compound; symmetry; system; functional; remark; result
a-GaZnO (Ga:Zn = 2:1); -; "O atom (neighbours Ga at 1.81 Å (which has 4 O), Zn at 1.94 Å (4 O), Zn at 1.96 Å (3 O); 2.27 Å from the defect) at an O vacancy (charge +1; the missing O was bonded to 2 Ga and 2 Zn; nearest metals Zn at 1.8 Å, Zn at 1.8 Å, Ga at 2.1 Å, Ga at 2.4 Å and Ga at 3.5 Å)"; r²SCAN; "not checked against measurements; a learned potential made the glass; this form is never the stable one in HSE06"; "isotropic hyperfine interaction constant of the ¹⁷O nucleus -82.0 MHz; smallest-magnitude principal component of the oxygen-17 hyperfine interaction -72.0 MHz; ¹⁷O HFC tensor principal value of intermediate magnitude -72.0 MHz; principal ¹⁷O hyperfine coupling constant of largest magnitude -100 MHz"
SiHBr3 adsorbed on Si-terminated Mo5Si3(110); -; -; rev-vdW-DF2; -; "shortest adsorbate-to-substrate H–Mo bond distance 2.13 Å; length of the Br–Si bond in the adsorbed state 2.21 Å; length of the Si–H bond in the adsorbed state 1.52 Å"
gas-phase dissociation RhCp(vtms)(CO) → Rh(vtms)(CO) + Cp; -; vtms: vinyltrimethylsilane; PBE0-D3(BJ)//ωB97X-D3(BJ); not checked against measurements; D_0 3.45 eV
diamond cubic Si; Fd-3m; Co on Si's site, charge +1; r2SCAN + T-matrix; not checked against measurements; first (lowest) phonon-scattering resonance frequency, from phase shifts, whether sharp or broad 3.4 THz
alpha-quartz SiO2; P3221; F on O's site next to a vacancy of O, net spin 0 μB at charge +3 and 1 μB at charge +2, in a metastable form at charge +3; r²SCAN; "one charge is never the lowest (negative U); the pair isn't bound at some charges; an unsure charge correction"; "ΔQ in the one-dimensional configuration coordinate diagram (+3/+2) 4.86 amu^½ Å; max. atomic displacement, +3/+2 0.77 Å"
rutile germanium oxide; P4₂/mnm; Cd on the Ge site, charge -1, spin 1/2, about D2h symmetry, nucleus: Cd with 6 O at 2.07 to 2.11 Å, part of the defect and with the most spin; HSE; the isotropic part lacks core polarization; "smallest-magnitude principal value of the ¹¹¹Cd hyperfine tensor 357 MHz; ¹¹¹Cd principal hyperfine coupling of intermediate magnitude 357 MHz; largest-magnitude principal value of the ¹¹¹Cd hyperfine tensor 635 MHz"
reaction Ru(cymene)(chd)* → Ru(cymene)* + chd* on Ru(10-15) precovered with 5.9 NH per nm²; -; 1.69 nm² cell, chd: 1,3-cyclohexadiene, cymene: p-cymene; optB88-vdW//rev-vdW-DF2; "the same calculation in rev-vdW-DF2 missed its lab check on clean surfaces' barriers; the layer rearranges into a higher form than its reference, and a lower one may exist; an adsorbate's ring lies on the surface, and has nearly left its metal; an adsorbed state may be short-lived; the search may have missed a lower arrangement of the layer"; activation barrier relative to the adsorbed reactant 0.08 eV
m-HfO₂(010) between two Mo(110) contacts (5.6 extra O/nm²); -; "Hf atom (bonded to 7 O at 1.97 to 2.34 Å; bonded to the added O; 2.8 Å into the monoclinic HfO2(010) from the electrode's outer plane) at interstitial O (3.8 Å into the monoclinic HfO2(010) from the electrode's outer plane) in a stack"; PBEsol ΔSCF on r2SCAN geometries; "atoms' shifts narrowly missed their lab check; one small model of the interface; includes a wider rearrangement of the stack; atoms move off their sites; a final state screened by an electron from the metal, up to 1 eV under the poorly screened one; the oxide's binding energies are probably too high"; Hf 4f BE shift vs. HfF₄(g) (solid from E_F, gas from E_vac) -8.74 eV
O at the grain boundary of a Σ13 (510)[001] symmetric tilt bicrystal of bcc W; -; solute coverage of 1.3 nm⁻²; r²SCAN; this method missed its lab check; min. E_seg, E(most stable segregation site) − E(most stable site in bulk W) -3.44 eV
MgZn3Se4; P-43m; Sn on Mg's site, an ordered alloy, with the pure elements as reservoirs; HSE; not checked against measurements; "formation energy for E_F in the middle of the band gap 2.95 eV; most stable charge state with the Fermi level at midgap 2 e; formation energy (charge +2, Fermi level at VBM) 0.31 eV; formation energy (charge +1, Fermi level at VBM) 1.75 eV; formation energy (charge 0, Fermi level at VBM) 3.50 eV"
gaseous SeCl(NEt2)⁻; -; doublet, in loosely held pieces, anion of: chloro(diethylamido)selenium; ωB97X-D3(BJ); -; "Hirshfeld charge on Se -0.16 e; Hirshfeld charge on Cl -0.76 e; Hirshfeld atomic spin population of selenium 0.55; Hirshfeld atomic spin population of chlorine 0.00"
zinc-blende aluminium phosphide; -; Mn on the Al site; r2SCAN with HSE06 band edges; "less sure for a partly filled d or f shell; this method missed its lab check"; "trap level E_t − E_v (+1/0) 0.44 eV; trap depth E_c − E_t (+1/0) 1.84 eV; trap level E_t − E_v (0/−1) 0.96 eV; trap depth E_c − E_t (0/−1) 1.32 eV"
amorphous indium gallium zinc oxide with an atomic ratio of In:Ga:Zn = 3:2:1; -; "In atom (neighbours O at 2.08, 2.11, 2.13 and 2.18 Å; H at 1.84 Å; nearest metal Zn at 3.27 Å; 1.84 Å from the defect) at an O vacancy holding one H (charge -1; as H on metal; the missing O was bonded to 4 In; nearest metals In at 1.9 Å, In at 2.1 Å, In at 2.4 Å, In at 2.9 Å and Ga at 3.5 Å)"; r²SCAN; "such values missed their lab check, which had only other elements; a learned potential made the glass; it may ionize in a larger cell; metals trap two of the electrons, and in HSE06 such forms are almost never as stable as charge +1"; "C_Q(¹¹⁵In) -56 MHz; quadrupolar asymmetry parameter η_Q 0.52"
gas-phase proton-transfer reaction IrF₆ + CH₃CH₂OH → Ir(CH₃CH₂O)F₅ + HF; -; -; r2SCAN-D4//ωB97X-D3(BJ); "the same calculation in ωB97M-V missed its lab check on transition metals' reaction enthalpies; strong spin-orbit coupling is left out"; 298 K reaction enthalpy -64.3 kJ mol⁻¹
ordered In₀.₂₅Al₀.₇₅P; P4̄3m; Re on the Al site, atomically ordered alloy; DD-RSH-CAM; -; "no-phonon line energy for electron trapping by the defect in charge state +1 1.54 eV; d_FC (electron capture, initial charge state +1) 0.11 eV; free-to-bound emission peak (radiative electron capture, initial q = +1) 1.43 eV; full width at half maximum of the emission band at 300 K for electron capture at charge +1 0.18 eV"
a-InZnO (In:Zn = 1:3); -; "In atom (neighbours O at 2.08, 2.10, 2.17 and 2.27 Å; H at 1.81 Å; nearest metal Zn at 3.22 Å; 1.81 Å from the defect) at an O vacancy holding two H (charge +2; as one H on metal and a hydroxyl; the missing O was bonded to 1 In and 3 Zn; nearest metals In at 1.9 Å, Zn at 2.2 Å, Zn at 2.2 Å, Zn at 2.3 Å and In at 3.3 Å)"; LAK on r2SCAN geometries; "such values missed their lab check, which had only other elements; a learned potential made the glass"; "C_Q(¹¹⁵In) -260 MHz; quadrupolar asymmetry parameter η_Q 0.13"
hafnium monocarbide; Fm3̄m; vacancy-mediated migration of Ag, on the Hf sublattice, in a pair with one Hf vacancy; RPBE on r2SCAN geometries; not checked against measurements; binding energy of the solute–vacancy pair (positive values mean binding) 3.03 eV
Nb; Im-3m; cleavage through a sheet of interstitial H in the (110) plane, 3.24 H per nm² or 1 per 4 primitive cells of the plane, neutral cell, cut between atomic planes 2.34 Å apart; r²SCAN; -; "traction at a rigid opening displacement of 0.25 Å 17.9 GPa; traction at a rigid opening displacement of 0.45 Å 25.1 GPa; traction at a rigid opening displacement of 0.65 Å 27.3 GPa; traction at a rigid opening displacement of 0.9 Å 25.9 GPa; traction at a rigid opening displacement of 1.4 Å 17.6 GPa; traction at a rigid opening displacement of 2.2 Å 7.07 GPa"
amorphous In-Ga-Zn oxide (In:Ga:Zn = 3:1:1); -; O atom (bonded to 2 In, 1 Ga and 1 Zn at 1.85 to 2.64 Å), defect-free, quenched sample 7; LAK on r2SCAN geometries; "such values missed their lab check; a learned potential made the glass"; ¹⁷O quadrupole coupling C_Q (eQV_zz/h) 3.52 MHz
monoclinic HfO₂(001) after fluorination, with 7.6 F atoms/nm² in bridge sites; -; "surface F atom (bonded to 2 Hf, and to Hf of the adsorbate; level with the adsorbate-free surface's top heavy atom) beside intact adsorbed HfCp(NMe2)3, 0.95 nm⁻² coverage"; PBEsol ΔSCF on r2SCAN+rVV10 geometries; "its lab check passed, but had no case like this; one of several forms of this termination; the surface is metastable, as it has a lower form"; F 1s core-level binding energy (CLBE, from the surface's pre-adsorption vacuum level, aligned to one measured peak) 691.29 eV
pristine (0001) facet of α-phase Al₂O₃; -; "surface Al atom (bonded to 5 O; 0.7 Å below the adsorbate-free surface's top heavy atom) beside reacted SiCl2 (split into Si (on O) and 2 × Cl (on Al)), 0.73 nm⁻² coverage"; HSE06 ΔSCF on r2SCAN+rVV10 geometries; "its lab check passed, but had no case like this; its calibration, in a metal, may not carry over; other products may be lower"; Al 2p3/2 core-level binding energy (CLBE, from the surface's pre-adsorption vacuum level, aligned to one measured peak) 78.67 eV
I-covered InP(110) at a coverage of 10.9 I atoms/nm², starting from the clean surface; -; removal of one surface atom as InI(g), 1.47 nm² slab cell; RPBE//r2SCAN+rVV10; "not checked against measurements; a rebuilt layer, which a real surface needn't reach; an upper bound"; E_rem, lowest value among the sites found, any ligands sourced from the surface 0.60 eV
reaction AlH3(N(CH3)3)* → AlH2(N(CH3)3)* + H* on Al-terminated RuAl(100) precovered with 2.5 (EtCp) per nm²; -; slab cell with a surface area of 1.61 nm²; harmonic transition-state theory on rev-vdW-DF2; "this method missed its lab check on clean surfaces' barriers; the layer rearranges into a higher form than its reference, and a lower one may exist; the search may have missed a lower arrangement of the layer; may be too fast, as any rise to the separated fragments isn't counted"; "log10 of the forward rate constant in s⁻¹ at 200 °C 0.3; log10 of the forward rate constant in s⁻¹ at 300 °C 2.7; log10 of the forward rate constant in s⁻¹ at 400 °C 4.3"
gaseous Cu(nacnac)(PF3); -; name: (N,N'-dimethyl-2,4-pentanediiminato)(trifluorophosphine)copper; binary-encounter-Bethe (BEB) theory on Hartree-Fock orbitals with an ωB97M-V threshold; not checked against measurements; "peak value of the total electron ionisation cross-section Q_ion 27.6 Å²; energy of the electron-impact ionisation cross-section maximum 90 eV"